formula	system	method	remark	result
amorphous phase of In-Ga-Zn-O with 10:1:1 cation stoichiometry	O atom (bonded to 3 In and 1 Ga; 2.51 Å from the defect) at an O vacancy with one H 2.5 Å away (charge -1; as H on metal; the missing O was bonded to 2 In and 1 Ga; the metals nearest to the vacant site are In at 1.4 Å, Ga at 1.6 Å, In at 2.2 Å, In at 3.2 Å and In at 3.5 Å)	r2SCAN	not checked against measurements; a learned potential made the glass; metals trap two of the electrons, and in HSE06 such forms are almost never as stable as charge +1; without the cell's charged background, about 0.2 eV higher per unit of positive charge; with the core hole its sign may differ	initial-state O 1s core-level shift (CLS) from the mean O binding energy in the defect-free film 0.62 eV; O 1s binding energy shift without final-state effects, relative to the same atom in the absence of the defect 0.33 eV
NH-decorated O vacancy near the interface of amorphous HfO2 on a WS2 monolayer	1.1 Å from interface 1 on the amorphous HfO2 side	r2SCAN+rVV10	one site in one model; the defect moves or rebonds away from this site; a lower structure may be missing; not checked against measurements	passivation reaction energy (negative if exothermic) exchanging atoms with N2 molecules and H2 molecules (Fermi level at mid-gap of monolayer WS2) 0.43 eV; passivation reaction energy (negative if exothermic) from NH3, releasing H2 (Fermi level at mid-gap of monolayer WS2) 1.42 eV
clean (100) surface of MgO	one impact of a neutral 5 eV H atom, θ = 0°, impact parameters 1.09 Å to the topmost O and 1.11 Å to the topmost Mg, T = 0 K, depth z positive into the slab from the highest host atom, z < 0 above it	r2SCAN molecular dynamics	the total energy wasn't well conserved; one trajectory, not a mean	kinetic energy (KE) of the substrate atoms at a simulation time of 11.9 fs 0.54 eV; kinetic energy (KE) of the substrate atoms at a simulation time of 15.4 fs 0.97 eV; kinetic energy (KE) of the substrate atoms at a simulation time of 55.2 fs 1.84 eV; kinetic energy (KE) of the substrate atoms at a simulation time of 106.2 fs 1.94 eV; kinetic energy (KE) of the substrate atoms at a simulation time of 156.6 fs 1.90 eV; kinetic energy (KE) of the substrate atoms at a simulation time of 217.4 fs 2.09 eV
clean m-HfO2(-111)	etch step Cl2(g) → Cl (on 1 Hf and 1 O) + Cl (on 1 Hf), with the surface's Hf-O parted (Cl2 breaking its Cl-Cl bond), 1.31 nm² surface cell	ωB97M-V//r2SCAN+rVV10	not checked against measurements; a higher saddle may lie on the way; the saddle covers only a later part of the step	energy barrier from the adsorbed state 0.18 eV; energy of the TS referenced to the separated reactants -0.32 eV
one Br atom on free-standing monolayer 1H-WS2 lacking two S atoms, one from each face and as near each other as possible	-	RPBE-D3(0) on r2SCAN+rVV10 geometries	barely checked against measurements	binding energy at the most stable site (relative to the free atom, positive if bound) 2.25 eV; ΔE relative to ½ Br2, deepest site -1.14 eV; ΔE vs a pristine-sheet adatom (deepest site) -1.54 eV
reaction intermediate for cleavage of the Sn–O bond in Sn(OH)3-OSn(OH)3 (SnO2 cluster model) by H3PO4 in aqueous solution	6 further explicit waters, etchant at 1 mol/L, a path on which the metal first binds the new group; at this point: with the bond whole and a new group other than water on the metal	B3LYP-D4/C-PCM	-	Sn–O distance to the leaving group 2.081 Å
6-layer WSe2 film with layer sequence AbA CaC AbA BcB CaC AbA	sites labeled bottom to top, uppercase for anions and lowercase for cations	rev-vdW-DF2	not checked against measurements	a (fixed at the monolayer value) 3.299 Å; electrostatic potential difference (vacuum above minus vacuum below) -160.4 mV; out-of-plane 2D polarisation (positive upwards) -1.42 pC/m
Ge(100)-(2×1):H,OH with one of each on every dimer and all OH along the same edge of the row	C atom (in C2H5; bonded to 2 H and C, and to Ge of the surface) of reacted ZnEt2 (split into C2H6OZn (with OH from the slab, on O) and C2H5 (on Ge)), at a coverage of 0.78/nm²	HSE06 ΔSCF on r2SCAN+rVV10 geometries	not checked against measurements; other products may be lower	C 1s XPS binding-energy shift relative to C bonded to 2 H, C and Zn in gas-phase DEZn -0.72 eV